Calculated properties

| crystal | space group | system | method | energy relative to the unstrained cell [meV/atom] | mean in-plane stress, positive in tension [GPa] |
|---|---|---|---|---|---|
| ordered Ga0.25Al0.75As | Amm2, no. 38 | (100) biaxial strain, ε = +1.2% | PET-MAD-S 1.6 (machine-learned potential) | 2.891 | 1.673 |